Calculated properties

According to rev-vdW-DF2//r2SCAN+rVV10, the reaction O-[C3H9Si]* + TiBr4 → O-TiBr3* + [C3H9Si]Br at a full inhibitor layer of (dimethylamino)trimethylsilane (bound by SiMe3(NMe2) + H* → SiC3H9* + C2H7N; 2.8 per nm²) on a-SiO2 (4.1 OH/nm²) (cell footprint 1.45 nm²) (remark: not checked against measurements; one patch of a glass that a learned potential made; the slab has a lower form) has a transition-state energy (relative to the separated reactants) of 1.64 eV, an activation barrier (from the adsorbed state) of 2.05 eV, a reaction energy (from the separated reactants to the adsorbed products) of 0.32 eV and a reaction energy (from the separated reactants to the separated products) of 0.00 eV. According to transition-state theory on r2SCAN+rVV10, tricarbonyl(trimethylenemethane)ruthenium adsorbed on a full inhibitor layer of pinacolborane (bound by HBpin → BC6H12O2* + ½ H2; 2.5 per nm²) on bare (0001) face of ruthenium (10 Pa gas pressure, 1.57 nm² cell) (remark: not checked against measurements; with estimated vibrations) has a log10 of the equilibrium fractional coverage by the intact molecule, ignoring reactions (250 °C) of -9.6. According to rev-vdW-DF2//r2SCAN+rVV10, the reaction Cl* + Hf(NMe2)4 → NMe2* + HfCl(NMe2)3 (Hf(NMe2)4 = tetrakis(dimethylamido)hafnium) on chlorinated monoclinic HfO2(-111), with 2.3 terminal Cl and 6.9 bridging Cl per nm² (1.31 nm² cell) (remark: not checked against measurements; includes the strain of a crowded layer) has a reaction energy (from the separated reactants to the adsorbed products) of -0.61 eV, a reaction energy (from the separated reactants to the separated products) of -0.06 eV and a desorption energy of the gaseous product of 0.55 eV. According to transition-state theory on optB88-vdW//r2SCAN+rVV10, the reaction Al(iBu)3 → C12H26Al* + H* (by C-H scission; Al(iBu)3 = triisobutylaluminium) at a full inhibitor layer of aniline (bound by aniline → C6H6N* + ½ H2; 2.6 per nm²) on bare (110) face of molybdenum (10 Pa gas pressure, 1.54 nm² cell) (remark: not checked against measurements; from a constrained structure, not a true saddle; with estimated vibrations) has a log10 of the rate constant of the reaction from the adsorbed state in s⁻¹ (250 °C) of -18.6. According to transition-state theory on rev-vdW-DF2//r2SCAN+rVV10, the reaction C11H26NSi* + H2O → C11H27NOSi + H* at a full inhibitor layer of (dimethylamino)dimethyl(octyl)silane (bound by SiMe2(nOct)(NMe2) → SiC11H26N* + CH3*; 1.3 per nm²) on bare W(110) (1.48 nm² cell, gas at 10 Pa) (remark: r2SCAN+rVV10 missed its lab check on layers' densities and losses; crowded by its periodic images; the adsorbed and transition states count from slightly different forms of the surface; the reference surface relaxed to a lower form) has a Arrhenius activation energy of the reaction from the adsorbed state (250 °C) of 1.20 eV and a log10 of the rate constant of the reaction from the adsorbed state in s⁻¹ (250 °C) of 0.8. According to r2SCAN+rVV10, the reaction Ru(acac)2(CO)2 → Ru(acac)(CO)2* + acac* (Ru(acac)2(CO)2 = bis(acetylacetonato)dicarbonylruthenium) on bare (111) face of platinum (cell footprint 1.67 nm²) (remark: not checked against measurements) has a reaction energy (from the separated reactants to the adsorbed products) of -3.08 eV. According to r2SCAN+rVV10, MoCl5 adsorbed on a full inhibitor layer of butanoic acid (bound by nPrCOOH → C4H7O2* + ½ H2; 5.6 per nm²), less one molecule per cell, on clean TiN(100) (cell footprint 1.78 nm²) (remark: it binds more strongly between the inhibitors; the adsorbed precursor is ionized, so this holds only at about one per cell) has a shortest distance from the molecule's Cl to an inhibitor's H of 2.64 Å, a height of the precursor's Mo above the undisturbed layer's top heavy atom of 0.8 Å and a net Bader charge of the adsorbed molecule of -0.86 e. At the transition-state theory on ωB97M-V//r2SCAN+rVV10 level, trimethylindium adsorbed on a full inhibitor layer of aniline (bound by aniline + OH* → C6H6N* + H2O; 4.5 per nm²), less one molecule per cell, on a-Al2O3 (7.2 OH/nm²) (10 Pa gas pressure, 1.11 nm² cell) (remark: not checked against measurements; one patch of a glass that a learned potential made; the slab has a lower form; with estimated vibrations) shows a log10 of the equilibrium fractional coverage by the intact molecule, ignoring reactions (250 °C) of -4.7. According to transition-state theory on rev-vdW-DF2//r2SCAN+rVV10, tetrakis(dimethylamido)hafnium adsorbed on a full inhibitor layer of pyridine (bound by pyridine → C5H4N* + H*; 2.0 per nm²) on native oxide of molybdenum, modeled as amorphous MoO3 with 4.1 OH per nm² (10 Pa gas pressure, 1.46 nm² cell) (remark: not checked against measurements; one patch of a glass that a learned potential made; with estimated vibrations) has a log10 of the equilibrium fractional coverage by the intact molecule, ignoring reactions (250 °C) of -7.2. According to HSE06-D3(BJ)//r2SCAN+rVV10, the reaction Si-H* + Ru(dmbd)(CO)3 → Si-Ru(CO)3(dmbd·H)* (Ru(dmbd)(CO)3 = tricarbonyl(2,3-dimethylbutadiene)ruthenium) on Si(100)-(2×1):OH,H (one pair per dimer, OH confined to one side of the dimer row) (cell footprint 1.18 nm²) (remark: r2SCAN+rVV10 missed its lab check on barriers; the saddle may be that of another motion) has an activation barrier (from the adsorbed state) of 1.40 eV and a transition-state energy (relative to the separated reactants) of 0.66 eV. At the r2SCAN+rVV10 level, RuO4 adsorbed on bare Cu(110) (1.08 nm² cell) shows a change in the cell's dipole moment on adsorption (positive if its positive end points outward) of -0.44 e Å, a change in work function on adsorption of 0.67 eV, a zero-point correction to the adsorption energy of -0.02 eV and a harmonic entropy of adsorption (250 °C, 1 bar) of -179 J/(mol K). According to transition-state theory on r2SCAN+rVV10, the reaction N-H* + Hf(NEtMe)4 → N-Hf(NEtMe)3* + HNEtMe (Hf(NEtMe)4 = tetrakis(ethylmethylamido)hafnium) on a-Si3N4 with 4.3 F/nm² and 4.3 NH/nm² (10 Pa gas pressure, 1.16 nm² cell) (remark: not checked against measurements; its edge-sharing tetrahedra may be unusually reactive; one patch of a glass that a learned potential made; the slab has a lower form; with estimated vibrations) has a Arrhenius activation energy of desorption of the gaseous product (250 °C) of 0.54 eV, a log10 of the prefactor of desorption of the gaseous product in s⁻¹ (250 °C) of 13.5 and a log10 of the rate constant of desorption of the gaseous product in s⁻¹ (250 °C) of 8.3.